Computed values

HfZrRh4Zn2 in P4/mmm | r2SCAN | V/N 15.2 Å^3/atom
Sr₂H₃Cl in P-3m1, No. 164 | r2SCAN | V/N 16.9 Å^3/atom
Fe₂CoPt₄Cu in P4mm, No. 99 | r2SCAN | V/N 13.7 Å^3/atom
FrRb₂H₃ in P-3m1, No. 164 | r2SCAN+rVV10 | V/N 28.4 Å^3/atom
CePtBr₆ in C2/m, No. 12 | r2SCAN+rVV10 | V/N 32.2 Å^3/atom
In2Nb3F9 in C2/m | r2SCAN | V/N 17.6 Å^3/atom
TlBr5 in Cm | r2SCAN+rVV10 | V/N 34.7 Å^3/atom
Ba₆SrCa₂ in Fmmm, No. 69 | r2SCAN | V/N 60.7 Å^3/atom